DFT results

Sc4CSeS2 [#2] | HSE06 hybrid DFT | mean density of states in a window of roughly ±0.4 eV centred on EF: 0.253 states/eV per atom
ScMo2AlIn3 [#42] | HSE06 hybrid DFT | mean density of states in a window of roughly ±0.4 eV centred on EF: 0.410 states/eV per atom
In8O8Te3S [#123] | HSE06 hybrid DFT | mean density of states in a window of roughly ±0.4 eV centred on EF: 0.129 states/eV per atom
Hg5Sn2S7 [#12], at 2 GPa | r2SCAN meta-GGA | mean density of states in a window of roughly ±0.4 eV centred on EF: 0.235 states/eV per atom